DFT results

Crystal & Symmetry & Case & Method & Remark & Result \\
\hline
cubic perovskite CsCdF3 & Pm-3m & +3% biaxial strain in the (111) plane, other dimensions held & DFT-PBE & doubtful & hole mass (harmonic mean over directions) 1.230 m_e \\
BeHg$_{3}$Zn$_{2}$Te$_{6}$ & Cm & - & DFT-PBEsol & doubtful: the gap is so narrow that the bands may be inverted & hole mass (harmonic mean over directions) 0.067 m_e \\
AlSiGeTaO$_{8}$ & I$\bar{4}$m2 & +0.5% biaxial strain in the (001) plane & GLLB-SC & - & hole mass (harmonic mean over directions) 1.649 m_e \\
Ta$_{2}$O$_{5}$ & Cm & -1.6% uniaxial strain along [001] & DFT-PBE & doubtful & hole mass (harmonic mean over directions) 2.393 m_e \\
Hf$_{3}$SiO$_{8}$ & C2/m & - & DFT-PBEsol & - & hole mass (harmonic mean over directions) 2.456 m_e \\
NbNO & I41md & at 16 GPa & RPBE & - & hole mass (harmonic mean over directions) 0.462 m_e \\
CrI$_{2}$ & P2$_{1}$ & +4.5% biaxial strain in the (010) plane, other dimensions held & PBE+D3(BJ) & doubtful & hole mass (harmonic mean over directions) 2.175 m_e \\
Al$_{3}$As$_{2}$Sb & I$\bar{4}$m2 & - & DFT (LDA) & - & hole mass (harmonic mean over directions) 0.219 m_e; shear modulus (Hill average) 38.42 GPa; Young's modulus (Hill average) 96.82 GPa; elastic constant C11 126.3 GPa; elastic constant C12 26.58 GPa \\